{"compound": "HfZrO4", "space_group": "P-1", "system": "substitutional Pt on the Hf site, chemically ordered alloy", "method": "DD-RSH-CAM", "shortest Pt–O bond length, q = +2 [Å]": 1.92, "Pt off-site displacement, q = +2 [Å]": 0.07, "shortest Pt–O bond length, q = +1 [Å]": 1.95, "Pt off-site displacement, q = +1 [Å]": 0.34, "shortest Pt–O bond length, q = 0 [Å]": 1.94, "Pt off-site displacement, q = 0 [Å]": 0.29}